Computed values

GGA-PBEsol predicts that Ni<sub>6</sub>PtFe (space group No. 63) has a unit-cell parameter a of 7.102 Å, a unit-cell parameter b of 10.02 Å, a c-axis lattice parameter of 5.019 Å, a crystal density of 11.21 g cm⁻³ and a mean nearest-neighbour distance of 2.469 Å.
PBE+D3(BJ) predicts that InScTe<sub>3</sub> (space group No. 156) has a volume per atom of 34 Å³/atom.
GGA-PBEsol gives PbHfS3 (space group Pnma) (-0.5% uniaxial strain along [010]) a total energy per atom referenced to zero strain of 0.194 meV atom⁻¹ and a longitudinal stress in uniaxial tension (+) or compression (−) of -0.508 GPa.
GGA-PBEsol predicts that In2Al2S3Se (space group Pm) has a hole eff. mass (directional harmonic avg.) of 0.510 m_0.
GGA-PBE gives CrBaS<sub>2</sub> (space group No. 129) a net magnetic moment μ of 1.0 μB/atom.
PET-OMat-S (machine-learned potential) predicts that RuMn3S8 (space group R-3) has a volume per atom of 14 Å³/atom.
SevenNet-0 (machine-learned potential) gives CdPbF<sub>4</sub> (space group No. 166) a ΔH<sub>f</sub> of -2.2 eV/atom.
GGA-PBE predicts that GaInO3 (space group P63/mmc) (on the lattice of ScInO3) (remark: doubtful) has a mean electronic dielectric constant ε<sub>∞</sub> of 5.669 and a directionally averaged long-wavelength refractive index of 2.381.